Computed values

Q: What does rev-vdW-DF2 give for an interstitial F atom beneath the Pd(111) surface (the most weakly bound atom of an adsorbed layer of 10.1 F atoms/nm² (6 per cell), with the others left on the surface, most stable site up to 2.15 Å deep) (remark: a host atom moved far off its site; metastable, as a structure with a displaced host atom lies lower)?
A: The height of F above the clean surface's top atoms is -0.41 Å, the distance from F to the nearest Pd is 1.99 Å, the distance from F to the nearest other F of the layer is 2.48 Å and the Bader charge of F is -0.62 e.

Q: What does rev-vdW-DF2 give for interstitially dissolved fluorine just under the stepped (211) face of iridium (the most weakly bound atom of an adsorbed layer of 9.6 F atoms/nm² (7 per cell), with the others left on the surface, most stable site 2.15 to 4.3 Å deep)?
A: The height of F above the clean surface's top atoms is -3.53 Å, the distance from F to the nearest Ir is 2.03 Å, the distance from F to the nearest other F of the layer is 5.14 Å and the Bader charge of F is -0.62 e.

Task: estimate the rev-vdW-DF2 result for the transition state for diffusion of F into the Ni-terminated δ-Ni2Si(100) surface (axes b < a < c, 1.9 F atoms/nm², between its most stable site on the surface and that up to 2.15 Å deep) (remark: the saddle leads to a state with a displaced host atom).
Answer: height of F above the clean surface's top atoms -1.72 Å, distance from F to the nearest Si 1.85 Å, distance from F to the nearest Ni 2.20 Å and Bader charge of F -0.88 e